First-principles data

Within r2SCAN+rVV10, trigonal BaSi2 (space group P-3m1) is found to have an α_sol (flat surface) of 58 %, a localised surface plasmon Q factor (−ε1/ε2) for 633 nm light of 0.00, a reflectance at 633 nm of 41 %, a T_vis (daylight, 10 nm thick film) of 34 %, a reflectance contrast between polarisations at 633 nm of 2 points and a middle principal plasma frequency normalised by the highest of 1.
Sb1 Y1 Zr1 (space group I4/mmm, tetragonal) was studied in r2SCAN+rVV10, where its α_sol (flat surface) equals 50 %, its localised surface plasmon Q factor (−ε1/ε2) for 633 nm light equals 0.00, its reflectance at 633 nm equals 45 %, its T_vis (daylight, 10 nm thick film) equals 34 % and its reflectance contrast between polarisations at 633 nm equals 4 points.